DFT results

formula & symmetry & system & functional & remark & result & lab value \\
\hline
CdHg2SeTe2(100) surface & Imm2, orthorhombic & 9.0 Å thick & PBEsol & - & conduction band minimum below the vacuum level 4.44 eV & - \\
ScInGe2O7 & C2, monoclinic & zirconium substituting for scandium (Zr_Sc), 1 of 4 replaced & HSE06 & - & calculated largest gap near EF 4.401 eV; calculated energy of the lowest unoccupied state relative to the highest occupied state 0.000 eV & - \\
La2CoSiGe & Cm, monoclinic & - & r²SCAN & - & electronic DOS in a window of about ±0.4 eV centered on the Fermi energy 0.748 states/eV per atom; ΔH_mix relative to La2CoGe2 (C2/m) and La2CoSi2 (C2/m) 0.420 meV/atom & - \\
Mg6RhAg & I4/mmm, tetragonal & - & PBEsol & - & elastic stiffness coefficient c33 60.64 GPa; elastic stiffness coefficient c44 52.96 GPa; Poisson's ratio νH in the Hill approximation 0.255; speed of sound (longitudinal, polycrystalline) 4.987 km s⁻¹; transverse wave speed cT in a polycrystalline solid 2.860 km s⁻¹; θD from the mean sound velocity 354.3 K & - \\
V3C & Pnma & (100) surface, 8.2 Å film & HSE06 & - & work function 3.60 eV & - \\
CaZnO2 & P3_121, trigonal & - & MACE-MPA-0 (machine-learned potential) & - & isotropic shear modulus μ (Hill approximation) 22.16 GPa; polycrystalline Young's modulus (Hill) 61.79 GPa; elastic stiffness coefficient c11 137.9 GPa; elastic stiffness coefficient c12 107.2 GPa; elastic stiffness coefficient c13 63.79 GPa; elastic stiffness coefficient c33 135.7 GPa & - \\
Al2Si2O7 & C2/m, monoclinic & - & LDA & - & heat of formation -3.24 eV/atom & Al2Si2O7 (phase not stated): formation enthalpy -767.5 kcal/mol (298 K) \\
Mg5Ag4Cu & P4/mmm, tetragonal & - & BEEF-vdW & - & electronic DOS in a window of about ±0.4 eV centered on the Fermi energy 0.280 states/eV per atom & - \\
Ta6GaSb & Pm-3, cubic & - & HSEsol & - & electronic DOS in a window of about ±0.4 eV centered on the Fermi energy 0.804 states/eV per atom & - \\
Na2Li2SrP2(11-20) surface & R-3m, rhombohedral & 6.6 Å thick & r²SCAN & - & surface energy σ 0.78 J m⁻² & - \\
BNbO4 & F-43m, cubic & phosphorus substituting for oxygen (P_O), 1 of 16 replaced & r²SCAN & - & total magnetization of the cell 1 μ_B; largest local spin magnetic moment μ_spin 0.358 μ_B & - \\
Hf3Zr2CN4 & I4/mmm, tetragonal & - & r²SCAN & doubtful: it includes the strain energy of another functional's geometry & heat of formation -1.84 eV/atom & - \\
CaZrV2O8(100) surface & I-4m2, tetragonal & 3.5 Å thick & LDA+U & doubtful: it includes the strain energy of another functional's geometry & surface energy σ 0.85 J m⁻² & - \\
ScWCr4 & F-43m & neutral Sc-on-Cr antisite, 24-atom cell, from the pure elements & PBEsol & doubtful & ΔEf 1.73 eV & - \\
V2TiMoO8 & Cmm2 & - & PBEsol & - & electronic DOS in a window of about ±0.4 eV centered on the Fermi energy 0.488 states/eV per atom; spin polarisation of the electronic states near the Fermi level 34.29 %; isotropic shear modulus μ (Hill approximation) 104.2 GPa; polycrystalline Young's modulus (Hill) 271.0 GPa; largest local spin magnetic moment μ_spin 1.037 μ_B; Poisson's ratio νH in the Hill approximation 0.301 & - \\
ordered Hf1.5Zr0.5Pd & P4mm, tetragonal & - & PBEsol & - & electronic DOS in a window of about ±0.4 eV centered on the Fermi energy 0.663 states/eV per atom & - \\